{"compound": "non-crystalline InGaZnO4 formed by cooling at 3 kelvin per picosecond", "system": "O atom (bonded to 1 Ga and 2 Zn; 3.85 Å from the defect) at interstitial H (charge +1; as a hydroxyl; nearest metals In at 2.3 Å, Zn at 2.4 Å, Zn at 2.4 Å, Ga at 2.7 Å and In at 2.8 Å)", "method": "r2SCAN", "remark": "not checked against measurements; a learned potential made the glass; includes a lasting rearrangement of the glass; without the cell's charged background, about 0.2 eV higher per unit of positive charge; with the core hole its sign may differ", "O 1s BE shift (initial state only) vs. mean O BE of the defect-free film [eV]": -0.37, "initial-state contribution to the O 1s binding energy shift, referenced to the same atom with no defect present [eV]": -0.07}